First-principles data

At the r²SCAN+SOC level, zirconium iridium nitride (Zr3IrN) (space group Cmcm, No. 63) shows a D(E) averaged from about 0.4 eV below to about 0.4 eV above E_F of 0.537 states/eV per atom.
According to MS-B86bl, a neutral native Zr interstitial in zirconium tin telluride (Zr3SnTe8) (space group P6_3mc, No. 186) (24 atoms per supercell) has a D(E) averaged from about 0.4 eV below to about 0.4 eV above E_F of 0.379 states/eV per atom.
According to hybrid DFT (HSE06), a neutral Ni vacancy in Ni2ZnAl2 (space group P-3m1) (30-atom cell) has a D(E) averaged from about 0.4 eV below to about 0.4 eV above E_F of 0.323 states/eV per atom.
At the BEEF-vdW level, LaNi4In6 intermetallic (space group I-42m, No. 121) shows a D(E) averaged from about 0.4 eV below to about 0.4 eV above E_F of 0.481 states/eV per atom.
According to r²SCAN+SOC, ScIrRh6 (space group Fm-3m) has a D(E) averaged from about 0.4 eV below to about 0.4 eV above E_F of 0.872 states/eV per atom.
At the hybrid DFT (HSE06) level, iridium bismuth oxide (Ir2BiO6) (space group P-31m, No. 162) (remark: not the ground state) shows a D(E) averaged from about 0.4 eV below to about 0.4 eV above E_F of 0.196 states/eV per atom, a spin polarization near the Fermi level of -64.43 % and a maximum local spin moment of 0.700 μB.
According to hybrid DFT (HSE06), Cd substituting for Ga (5-fold site) in Ca2AgCu4Ga3 (space group C222) (1 in 9) has a D(E) averaged from about 0.4 eV below to about 0.4 eV above E_F of 0.358 states/eV per atom.
At the hybrid DFT (HSE06) level, a neutral vacancy on the Ca sublattice in CaPdNiAl5 intermetallic (space group Imm2, No. 44) (32 atoms per supercell) shows a D(E) averaged from about 0.4 eV below to about 0.4 eV above E_F of 0.322 states/eV per atom.
At the DFT-PBEsol level, hafnium titanium niobium nitride (HfTiNbN3) (space group P3m1, No. 156) (remark: doubtful: the result may have an error that comes from the set-up or the analysis) shows a D(E) averaged from about 0.4 eV below to about 0.4 eV above E_F of 0.401 states/eV per atom.
At the hybrid DFT (HSE06) level, a neutral vacancy on the Se sublattice (site 4 of 4) in sodium titanium selenide (NaTi5Se8) (space group C2/m, No. 12) (28 atoms per supercell) shows a D(E) averaged from about 0.4 eV below to about 0.4 eV above E_F of 0.436 states/eV per atom.
According to DFT (r2SCAN), Ir2Co4Pt intermetallic (space group C2, No. 5) has a D(E) averaged from about 0.4 eV below to about 0.4 eV above E_F of 0.970 states/eV per atom, a spin polarization near the Fermi level of -47.59 % and a maximum local spin moment of 2.172 μB.
At the hybrid DFT (HSE06) level, a Mn-on-Rh substitution in Ir3Rh2 intermetallic (space group I4/mmm, No. 139) (on 1 of 10 sublattice sites) shows a D(E) averaged from about 0.4 eV below to about 0.4 eV above E_F of 0.769 states/eV per atom, a spin polarization near the Fermi level of 2.85 %, a net spin magnetisation per cell of 3.727 μB and a maximum local spin moment of 4.188 μB.
According to r²SCAN+rVV10+SOC, a Sb-on-S substitution in NbMo3SSe7 (space group P3m1, No. 156) (on 1 of 4 sublattice sites) has a D(E) averaged from about 0.4 eV below to about 0.4 eV above E_F of 0.284 states/eV per atom.
According to DFT-PBEsol, Sc substituting for Pt in Pt2CuAl (space group P4/mmm) (1 in 16) has a D(E) averaged from about 0.4 eV below to about 0.4 eV above E_F of 0.291 states/eV per atom.
At the optB86b-vdW level, Sn substituting for Al in Pt2Al (space group Pnma) (1 in 8) shows a D(E) averaged from about 0.4 eV below to about 0.4 eV above E_F of 0.355 states/eV per atom.
According to hybrid DFT (HSE06), Ba4LiAg3Cu4As8 (space group I-42m, No. 121) has a D(E) averaged from about 0.4 eV below to about 0.4 eV above E_F of 0.293 states/eV per atom and a mixing enthalpy with respect to P4/nmm BaAgCuAs2 and P4/nmm BaLiCuAs2 of -6.261 meV/atom.